DFT results

Calculations on Tl2CuMn2Se6 (C2/m) with r²SCAN yield a DOS at EF with SOC of 0.39 per eV per atom.
Calculations on Yb2RhRuO6 (C2/m) with r²SCAN yield a net spin moment of 0.30 μB/atom.
Calculations on Pd6InSn (P4/mmm) with r²SCAN yield a L* of 85, a color coordinate a* of 1, a yellowness (b*) of 3 and a CIELAB chroma C* of 4.
Calculations on RbK2Mg2F7 (I4/mmm) with HSE yield a calculated Eg of 8.99 eV.
Calculations on Y2PtIn3 (Pmm2) with r²SCAN yield a mean Bader atomic volume of yttrium of 16.9 Å3, a mean Bader atomic volume of platinum of 28.3 Å3 and a mean Bader atomic volume of indium of 27.2 Å3.
Calculations on Cs4RbKSb2 (P-6m2) with r²SCAN+rVV10 yield a ΔE(VB1–VB2) of 0.08 eV.
With r²SCAN, we obtain for YRh3P2 (C2/m) an E_form of -1.16 eV/atom.
Calculations on K5AuAs2 (P63/mmc) with r²SCAN+rVV10 shifted to the HSE06 gap yield a RI (long-wavelength limit) of 2.47, an electronic dielectric constant of 6.10, an index of refraction n for 589 nm light of 3.36, an optical birefringence (λ → ∞) of 0.676, a Δn(589 nm) of 1.880 and a direct absorption onset at α = 1 μm⁻¹ of 1.58 eV.
Calculations on TiMoCrMn (F-43m) with r²SCAN yield a net magnetization of 0.18 T and a Fermi-level spin polarization of -72 %.
Calculations on CaNiRhGe2 (I-4m2) with r²SCAN yield an intraband plasma frequency of 4.30 eV, a Fermi-surface rms average of vF of 4.72 ×10⁵ m/s, a ρ·λ of 13.6 ×10⁻¹⁶ Ω m², a lowest plasma frequency ωp of 4.19 eV, a maximum plasma frequency of 4.51 eV and a ρλ along the most favorable axis of 13.3 ×10⁻¹⁶ Ω m².
Calculations on Sr2ScNpO6 (P21/c) with r²SCAN+U yield a mean atoms-in-molecules (AIM) charge on Sr of 1.62 e, a mean atoms-in-molecules (AIM) charge on Sc of 2.10 e, a mean atoms-in-molecules (AIM) charge on Np of 2.63 e and a mean atoms-in-molecules (AIM) charge on O of -1.33 e.
With r²SCAN, we obtain for Ag2ZnAl2 (C2/c) a volume of 16.0 Å³ per atom.
With r²SCAN, we obtain for CaAu9Al2 (I41/amd) a mean imaginary part of the interband dielectric function from 800 to 2500 nm of 58.
With r²SCAN+rVV10 shifted to the HSE06 gap, we obtain for Zn(O2)Cl2 (P-1) a RI at 589 nm (41° from the c axis) of 1.65, a 589 nm refractive index along an indicatrix axis inclined at 18° to a of 1.67 and a RI at 589 nm (50° from the c axis) of 1.76.
Calculations on Y4Mg3 (I4/mmm) with r²SCAN yield a nearest-neighbour spacing d(Mg–Mg) of 3.08 Å and a dNN(Y–Mg) of 3.35 Å.
With r²SCAN, we obtain for MgTaNi14 (P4/mmm) a mean Bader atomic volume of magnesium of 4.7 Å3, a mean Bader atomic volume of tantalum of 12.4 Å3 and a mean Bader atomic volume of nickel of 11.6 Å3.
With r²SCAN, we obtain for Ta5Mo4 (P-3m1) a g(EF) of 0.78 per eV per atom.
With r²SCAN, we obtain for BaAu4Al (C2/m) a mean imaginary part of the interband dielectric function from 800 to 2500 nm of 40.
Calculations on Ca4InGa3 (Pmm2) with r²SCAN yield a σ_abs/V for a small spherical nanoparticle in water at λ = 400–700 nm of 27 μm²/μm³ and a σ_abs/V for a small spherical nanoparticle in water at λ = 700–1350 nm of 4.0 μm²/μm³.
With r²SCAN+rVV10, we obtain for C16H15N3O2S (P-1) a convex hull distance ΔE_hull of 256 meV per atom, an atomization energy per atom of 4.98 eV/atom and a density of 1.51 g cm⁻³.
Calculations on Sr3Cu4Sn4 (Immm) with r²SCAN yield a mean Bader atomic volume of strontium of 20.2 Å3, a mean Bader atomic volume of copper of 20.8 Å3 and a mean Bader atomic volume of tin of 32.1 Å3.
With r²SCAN+U, we obtain for Ra2TiTaO6 (I4/mmm) a net spin moment of 0.00 μB/atom.
With r²SCAN, we obtain for RuAl4 (Cm) a real part of the relative permittivity at 633 nm of 12 and an imaginary part of the relative permittivity at 633 nm of 19.
Calculations on CuInGa4Se8 (P-42m) with r²SCAN+rVV10 shifted to the HSE06 gap yield a calculated blueshift of the absorption onset from the bandgap of 0.14 eV, a direct absorption onset at α = 10 μm⁻¹ of 2.62 eV, a direct-transition absorption coefficient α(589 nm) of 4.5 per μm and an ideal solar cell efficiency for a 0.5 μm thick absorber with direct absorption only of 27.1 %.